Calculations on the gas-phase protolysis Al(CH3CH(CH3)O)(CH3)2 + HI → Al(CH3)2I + CH3CH(CH3)OH with ωB97X-D3(BJ) yield a distance between the newly bonded Al and I atoms in the first product of 2.47 Å, a Mayer bond order between the newly bonded Al and I atoms in the first product of 1.13, an Al Hirshfeld charge (first product) of 0.53 e, a d(H–O) of the new bond in the second product of 0.96 Å and a Mayer bond order of the new H-O bond in the second product of 0.98.
Calculations on Al(CH3)2Cl + HI → Al(CH3)2I + HCl (gas-phase protonolysis) with ωB97X-D3(BJ) yield a distance between the newly bonded Al and I atoms in the first product of 2.47 Å, a Mayer bond order between the newly bonded Al and I atoms in the first product of 1.13, an Al Hirshfeld charge (first product) of 0.53 e, a d(H–Cl) of the new bond in the second product of 1.28 Å and a Mayer bond order of the new H-Cl bond in the second product of 0.99.